When ordered WSe$_{1.5}$Te$_{0.5}$ [#156] ((0001) biaxial strain, ε = -3%) is calculated with r²SCAN+rVV10, the (0001) out-of-plane strain is 1.437 %.
We ran r²SCAN+rVV10 on ZrPt2S2Te4 [P3m1] (+1.5% biaxial strain in the (0001) plane) and found that its (0001) out-of-plane strain is -1.856 %.
We ran r2SCAN on Al$_5$In$_2$As$_4$P$_3$ [#160] ((0001) biaxial strain, ε = -1%) and found that its (0001) out-of-plane strain is 0.521 %.
We ran HSE06 on Ga$_2$CuAgO$_4$ [#187] ((0001) biaxial strain, ε = -2.4%) and found that its (0001) out-of-plane strain is 0.886 %.
When ordered CaS$_{0.5}$Se$_{0.5}$ [#166] ((0001) biaxial strain, ε = +1.5%) is calculated with r2SCAN, the (0001) out-of-plane strain is -1.049 %.
We ran r2SCAN on CoNiO$_2$ [#166] ((0001) biaxial strain, ε = +3.6%) and found that its (0001) out-of-plane strain is -1.701 %.
We ran HSE06+D3 on Al$_2$Mg$_2$S$_3$Te$_2$ [#164] ((0001) biaxial strain, ε = -1.6%) and found that its (0001) out-of-plane strain is 0.592 %.
We ran r²SCAN+D3(BJ) on Zr$_3$S$_2$Se$_4$ [#164] ((0001) biaxial strain, ε = -1%) and found that its (0001) out-of-plane strain is 0.424 %.
When ZnBeTe$_2$ [#160] ((0001) biaxial strain, ε = +1.5%) is calculated with r2SCAN, the (0001) out-of-plane strain is -0.700 %.
We ran r2SCAN on ordered Mg$_{0.5}$Cd$_{0.5}$O [#166] ((0001) biaxial strain, ε = +1.6%) and found that its (0001) out-of-plane strain is -1.075 %.
When MgYScHfO6 [R3] (-3.6% biaxial strain in the (0001) plane) is calculated with r2SCAN, the (0001) out-of-plane strain is 3.045 %.
We ran r2SCAN on Ba$_4$N$_2$HBr [#166] ((0001) biaxial strain, ε = -0.75%) and found that its (0001) out-of-plane strain is 0.524 %.
We ran r2SCAN on AlIn$_2$N$_3$ [#164] ((0001) biaxial strain, ε = -1.6%) and found that its (0001) out-of-plane strain is 0.690 %.
We ran r²SCAN+rVV10 on WTaSe$_2$Te$_2$ [#156] ((0001) biaxial strain, ε = -1%) and found that its (0001) out-of-plane strain is 0.366 %.
When ordered Sn$_{0.25}$Ge$_{0.75}$ [#160] ((0001) biaxial strain, ε = -0.5%) is calculated with r2SCAN, the (0001) out-of-plane strain is 0.201 %.
We ran r2SCAN on Mo$_2$Ti$_3$ [#166] ((0001) biaxial strain, ε = +1%) and found that its (0001) out-of-plane strain is -0.806 %.
When InScS$_2$ [#166] ((0001) biaxial strain, ε = -1%) is calculated with HSE06, the (0001) out-of-plane strain is 0.537 %.
When ScZn2 [P6/mmm] (-1% biaxial strain in the (0001) plane) is calculated with r2SCAN, the (0001) out-of-plane strain is 0.775 %.
When Al$_2$Ga$_3$BAs$_6$ [#156] ((0001) biaxial strain, ε = +0.8%) is calculated with HSE06, the (0001) out-of-plane strain is -0.342 %.
We ran r2SCAN on SnTi$_2$ [#194] ((0001) biaxial strain, ε = +3%) and found that its (0001) out-of-plane strain is -0.959 %.
When rhombohedral LaFeO3 [R-3c] (+2.4% biaxial strain in the (0001) plane) is calculated with r2SCAN, the (0001) out-of-plane strain is -1.621 %.
When Pt$_2$TiS$_2$Se$_4$ [#156] ((0001) biaxial strain, ε = -1.5%) is calculated with r²SCAN+D3(BJ), the (0001) out-of-plane strain is 2.501 %.
We ran HSE06 on ordered CdSe$_{0.2}$Te$_{0.8}$ [#160] ((0001) biaxial strain, ε = -1%) and found that its (0001) out-of-plane strain is 0.790 %.
We ran r2SCAN on Bi$_6$Ag$_3$PtNi$_2$ [#148] ((0001) biaxial strain, ε = -1%) and found that its (0001) out-of-plane strain is 1.188 %.